[r2SCAN] Y3BO3N2(10-11) surface [P-6m2, no. 187] (remark: may be polar): surface energy = 1.34 J/m2
[r2SCAN+rVV10] SnGaSb(21-30) surface [P63/mmc, no. 194]: surface energy = 0.70 J/m2